Task: estimate the rVV10 result for O (P4$_2$/mnm) (at 3 GPa) (remark: doubtful: two programs disagree under rVV10).
Answer: mean atomic volume 13.4 Å3/atom